At the r²SCAN+rVV10 level, CuTiS3 (copper titanium sulfide) (P21/m, No. 11) shows an average nearest-neighbor distance at the 4-coordinate Ti site of 2.329 Å. According to HSE06+D3, W2TiS5Te (Cm, No. 8) has an average nearest-neighbor distance at the 4-coordinate Ti site of 2.381 Å. At the r2SCAN meta-GGA level, HfTiSi4C6 (Cm) shows an average nearest-neighbor distance at the 4-coordinate Ti site of 2.055 Å.